First-principles data

With r²SCAN, we obtain for Bi6SnO12 in R-3 an atomic volume of 15 Å³ per atom.
With r2SCAN+rVV10, we obtain for CaGa2O4 in P21 a modulus of elasticity in shear of 41 GPa and a Young's modulus of 101 GPa.